DFT results

When Pnma CaSc2O4(100) on R3m MoS2(0001) is calculated with r²SCAN+rVV10, the ideal work of separation (W_sep) is 0.446 J/m^2, the smallest cross-interface atomic separation is 3.00 Å and the interfacial dipole energy is -0.415 eV.
We ran r²SCAN+rVV10 on Ta2AlC(0001) (P63/mmc) grown on Y2C3(110) (I-43d), lattice match 2 and found that its ideal work of separation (W_sep) is 3.14 J/m^2, its smallest cross-interface atomic separation is 2.05 Å and its contact potential across the interface is 2.43 eV.